r2SCAN meta-GGA gives a cadmium substitutional on aluminum in AlN (F-43m, cubic) (1 out of 27) a total spin magnetic moment of the cell of 0.999 μB and a highest spin moment of any atom of 0.130 μB. DFT (PBE) predicts that a neutral Cl vacancy in Mg2PCl (P3m1) (36-atom cell) has a total spin magnetic moment of the cell of 0.999 μB and a highest spin moment of any atom of 0.048 μB. rev-vdW-DF2 gives a neutral zirconium vacancy in Zr2Y2O7 pyrochlore (supercell of 44 atoms) a total spin magnetic moment of the cell of 4.001 μB and a highest spin moment of any atom of 0.507 μB. DFT (PBE) gives a silver substitutional on palladium in PdCaBr6 (R-3, rhombohedral) (1 out of 4) a total spin magnetic moment of the cell of 1.002 μB and a highest spin moment of any atom of 0.216 μB. DFT (PBEsol) predicts that a boron substitutional on silicon (site 1 of 2) in ZrHfSi2O8 (I-4m2, tetragonal) (1 out of 6) has a total spin magnetic moment of the cell of 1 μB and a highest spin moment of any atom of 0.175 μB. DFT (PBE) gives a neutral yttrium vacancy (site 1 of 2) in NbTaY2O8 (C2, monoclinic) (supercell of 24 atoms) (remark: doubtful: the moment doesn't fit the electron count, so bands are partly filled on this k-mesh) a total spin magnetic moment of the cell of 1.681 μB and a highest spin moment of any atom of 0.189 μB. r2SCAN+rVV10 gives a nitrogen substitutional on oxygen (site 4 of 4) in GeSi3O8 (P2/m, monoclinic) (x_N = 12.5%) a total spin magnetic moment of the cell of 1 μB and a highest spin moment of any atom of 0.600 μB. RPBE predicts that P substituting for O in a sheet of H2CdO2 (12.5% P) (remark: doubtful) has a total spin magnetic moment of the cell of 1 μB and a highest spin moment of any atom of 0.265 μB.